Cs2AgSb in Cmcm; r2SCAN+rVV10; electrons per atom (filled shells, Sb 5p) 4.5; band centre from the valence band top (filled shells, Sb 5p) -0.87 eV
tetragonal Y<sub>2</sub>AgSb<sub>4</sub> in P-4m2, No. 115; r2SCAN+rVV10; electrons per atom (filled shells, Sb 5p) 3.6; band centre from the Fermi level (filled shells, Sb 5p) -2.63 eV
Ta2V3Ge in P63/mmc; r2SCAN; electrons per atom (filled shells, Ge 4p) 3.1; band centre from the Fermi level (filled shells, Ge 4p) -3.72 eV
tetragonal Zr<sub>2</sub>VZnN in P4/mmm, No. 123; r2SCAN; electrons per atom (filled shells, Zr 4d) 3.1; band centre from the Fermi level (filled shells, Zr 4d) -2.21 eV; electrons per atom (filled shells, V 3d) 3.7; band centre from the Fermi level (filled shells, V 3d) -1.77 eV; electrons per atom (filled shells, Zn 3d) 9.9; band centre from the Fermi level (filled shells, Zn 3d) -7.10 eV
hexagonal Ti<sub>3</sub>Se<sub>3</sub>S in P6<sub>3</sub>/m, No. 176; r2SCAN; electrons per atom (filled shells, Ti 3d) 2.9; band centre from the Fermi level (filled shells, Ti 3d) -2.52 eV; electrons per atom (filled shells, Se 4p) 4.5; band centre from the Fermi level (filled shells, Se 4p) -3.76 eV; electrons per atom (filled shells, S 3p) 4.6; band centre from the Fermi level (filled shells, S 3p) -5.35 eV
Sc4Zn3In in R-3m; r2SCAN; electrons per atom (filled shells, In 5p) 3.1; band centre from the Fermi level (filled shells, In 5p) -2.34 eV
ZrTaGa in P4/nmm; r2SCAN; electrons per atom (filled shells, Ga 4p) 2.5; band centre from the Fermi level (filled shells, Ga 4p) -2.14 eV
C4H6N4O8 in P-1; r2SCAN+rVV10; electrons per atom (filled shells, C 2p) 3.0; band centre from the valence band top (filled shells, C 2p) -4.33 eV; electrons per atom (filled shells, H 1s) 0.7; band centre from the valence band top (filled shells, H 1s) -4.66 eV; electrons per atom (filled shells, O 2p) 4.3; band centre from the valence band top (filled shells, O 2p) -2.64 eV